DFT results

substitutional N on the O site in amorphous In-Ga-O (In:Ga = 1:5), O site with bonds to Ga (1.87, 1.94 Å) and In (2.16 Å) before defect formation, ε$_F$ at the CBM, μ = ½E(N$_2$) and ½E(O$_2$); DFT-HSE06 (remark: a learned potential made the glass; not checked against measurements, and a related check on crystals missed; one site in one model); formation energy (charge -1) 2.89 eV
amorphous Si2N2O, reaction Si-O + HCl → Si-Cl + H-O of one molecule with one Si-O bond, at one 1.6 Å bond picked as typical, with the attacked Si bonded to 3 O and 1 N, and the leaving O to 2 Si at an angle of 145° to the bond; r2SCAN+rVV10 (remark: barely checked against measurements; a learned potential made the glass; other bonds change too; probably about 0.2 eV too low, to judge by coupled cluster on molecules; the attacked bond doesn't fully break); transition-state energy (relative to the free gas and the empty glass) 3.22 eV; activation barrier (from the molecule's lowest state beside the bond) 1.23 eV
a free-standing (-111) film of 6 cation layers cut from monoclinic (P21/c) HfO2, bare, doped with 1 Ta for Hf and 1 N for O per 44 Å² cell, dopants in the second cation layer; one-shot HSE06 on r2SCAN+rVV10 orbitals and geometries (remark: not checked against measurements); solution energy (taking up monoclinic TaON and giving off monoclinic HfO2) 0.285 eV per Ta
AlN (aluminum nitride), nitrogen-on-aluminum antisite, charge +3, spin 1/2, about Cs symmetry, nucleus: Al with 4 N at 1.86 to 1.89 Å, 1.88 Å from the atom with the most spin, mean of 2 alike; DD-PBE0 on HSE06 geometries; quadrupole coupling eQVzz/h of ²⁷Al -4.19 MHz; net spin on the atom (in its Voronoi cell) 0.001 electrons
a-Al$_2$O$_3$ with a surface OH coverage of 7.2 per nm², 1-octanethiol adsorbed, in-plane cell area 2.22 nm²; r2SCAN+rVV10 (remark: one patch of a glass that a learned potential made; the slab has a lower form); change in the cell's dipole moment on adsorption (positive if its positive end points outward) 0.39 e Å; zero-point correction to the adsorption energy 0.06 eV; harmonic entropy of adsorption (250 °C, 1 bar) -218 J/(mol K)
centrosymmetric orthorhombic (Pbcn) Hf$_{0.5}$Zr$_{0.5}$O$_2$ with Mg dopants on 3.12% of the metal sites and dopant-compensating vacancies on 1.56% of the O sites, σ = 0, single SQS configuration, Zr$_{16}$Hf$_{15}$MgO$_{63}$; r2SCAN+rVV10; effective coordination number of O 2.9; mean bond length of O 2.085 Å
gas-phase reaction AlH(NMe2)2 → Al(NMe2)2 + H; PBE0-D3(BJ) (remark: not checked against measurements); bond dissociation enthalpy at 298 K 345.0 kJ/mol; reaction entropy at 298 K and 1 bar 117 J/(mol K)
gas-phase dissociative ionization e⁻ + EtNH2 → C2H5 + NH2⁺ + 2 e⁻, parent molecule: ethylamine; ωB97M-V//ωB97X-D3(BJ); thermochemical threshold energy at 0 K 14.70 eV
GaN (gallium nitride), strontium dopant on a gallium site, μ$_{tot}$(q = +1) = 2 μB, μ$_{tot}$(q = 0) = 1 μB; HISS (remark: from an extrapolated curve; such barriers missed their lab check, and real ones can be far lower); classical capture barrier from the configuration-coordinate curves (electron capture at charge +1) 2.19 eV
amorphous HfO$_2$ surface at a coverage of 6.7 OH per nm², C atom (bonded to H and 2 C; one of 5 alike) of intact adsorbed benzaldehyde, surface coverage 0.84 nm⁻²; HSE06 ΔSCF on r2SCAN+rVV10 geometries (remark: not checked against measurements; one small patch, and a learned potential made the glass; less sure, as electrons probably drifted into a level that the hole pulls down); core-level C 1s binding-energy shift (relative to C bonded to H and 2 C in gaseous benzaldehyde, 1.38 and 1.40 Å from its heavy neighbours) -0.58 eV
adsorbed C$_2$H$_2$ on bare W(110), coverage 0.88 × 10¹⁴ cm⁻², molecular state; RPBE (remark: the same calculation in r2SCAN+rVV10 missed its lab check); adsorption energy (negative if bound) -3.92 eV
Si2CN4 (Aea2), Ge on C's site; DFT-r2SCAN; unpaired electrons (charge +1) 1; unpaired electrons (charge 0) 0.0; unpaired electrons (charge -1) 1; unpaired electrons (charge -2) 0.0; local moment on the Ge atom (charge -1, in its PAW sphere) 0.24 μB
Si(100)-(2×1), with one NH2 and one H on each dimer, and every NH2 on the same side of the row, band of the symmetric N-H stretch of weakly hydrogen-bonded NH2 bonded to Si (one mode per cell) at the reacting site after the step N-H* + SiMe3(NMe2) → N-SiMe3* + HNMe2, 1.2 nm² cell; r2SCAN+rVV10 (remark: not checked against measurements; this method's intensities are noisy on Si and Ge, and weak ones by twofold or more; the product may have lower forms); infrared intensity (per cell, field normal to the surface) 3.0 km/mol
reaction of HBr with In(OH)$_2$(PH$_2$)(H$_2$O) in water to give PH$_3$ and InBr(OH)$_2$(H$_2$O), 1 mol dm⁻³ in pure water, undissociated forms, no explicit solvent; ωB97M-V/SMD//B3LYP-D4 (remark: checked against only a few measurements); Gibbs energy of reaction at 25 °C -80.4 kJ/mol; electronic energy of reaction -81.3 kJ/mol
gaseous MgCl(NMe2), name: chloro(dimethylamido)magnesium; B2GP-PLYP-D3(BJ)//ωB97X-D3(BJ) (remark: not checked against measurements); vertical ionization energy 7.84 eV; adiabatic ionization energy 7.58 eV; vertical electron affinity 0.11 eV; adiabatic electron affinity 0.76 eV; anion vertical detachment energy 1.46 eV
GaP (gallium phosphide), vacancy on P's site, charge +3, defect conc. 1E20 cm-3, w/o free-carrier scattering; HSE06 (partly with r2SCAN force constants) + T-matrix and Boltzmann transport (remark: the same calculation in r2SCAN missed its lab check on dopants that give free carriers; the defect's scattering is probably a little low; a lower structure may have been missed; this charge state may not be the stable one); mean phonon-defect scattering rate (0.5 THz) 0.11 ns⁻¹; mean phonon-defect scattering rate (1 THz) 2.0 ns⁻¹; mean phonon-defect scattering rate (1.5 THz) 13 ns⁻¹; mean phonon-defect scattering rate (2 THz) 56 ns⁻¹; mean phonon-defect scattering rate (3 THz) 120 ns⁻¹
orthorhombic Ni$_2$LaAsN (Cmcm, #63), structure optimized with r2SCAN, axes chosen so that b > c > a; DFT-r2SCAN; ballistic conductance per area (across the (111) plane) 0.539 ×10¹⁵ S/m²
Ir/WC(0001) (W-terminated, clean), single adatom, no reaction with the surface; DFT-PBEsol (remark: the same calculation in r2SCAN+rVV10 missed its lab check); binding energy against the free atom (positive if bound) 8.11 eV
surface reaction CH$_3$CHCH$_2$_ads → CH$_2$CHCH$_2$_ads + H_ads on single-crystal Ir(211); rev-vdW-DF2; C-H distance in the transition state (breaking bond) 1.38 Å; magnitude of the transition state's imaginary frequency (rigid slab) 544 cm-1; net Bader charge on the adsorbate in the transition state 0.01 e; zero-point correction to the forward barrier -0.10 eV
gas-phase reaction TiCl3(OMe) → TiCl3 + OMe; ωB97M-V//PBE0-D3(BJ) (remark: not checked against measurements; unsure, as CCSD(T) disagrees); bond dissociation enthalpy at 298 K 367.2 kJ/mol; Gibbs energy of reaction at 298 K and 1 bar 318 kJ/mol; Gibbs energy of reaction at 500 K and 1 bar 283 kJ/mol; Gibbs energy of reaction at 700 K and 1 bar 248 kJ/mol
amorphous InGaZnO4 of low density (5.53 g/cm³), Ga atom (neighbours O at 1.82, 1.83, 1.85 and 1.87 Å; nearest metal Ga at 2.89 Å), defect-free, quenched sample 8; DFT-r2SCAN (remark: not checked against measurements; a learned potential made the glass); initial-state Ga 1s binding-energy shift (relative to its element's mean in the defect-free film) 0.23 eV
the gas-phase dissociative ionization e⁻ + CF3OO → CF3 + O2⁺ + 2 e⁻, parent molecule: trifluoromethylperoxyl radical; CCSD(T)//ωB97X-D3(BJ) (remark: not checked against measurements); thermochemical threshold energy at 0 K 13.71 eV
bare RuAl(110), surface Ru atom (bonded to 6 Al and 4 Ru, and to C and O of the adsorbate; 0.1 Å above the adsorbate-free surface's top heavy atom) beside intact adsorbed HCHO, coverage 1.00 per nm²; r2SCAN on r2SCAN+rVV10 geometries; Bader charge of Ru (ground state) -1.22 e; Bader charge of Ru (with the core hole, counting its charge) -1.16 e
BaPt2 (Fd-3m), r2SCAN structure; PBEsol + Boltzmann transport with a constant mean free path (remark: the same calculation in r2SCAN missed its lab check; the mean Hall coefficient's sign depends on the scattering that is assumed); ordinary weak-field Hall coefficient at 295 K (negative if electron-like) -4.06 ×10⁻¹⁰ m³/C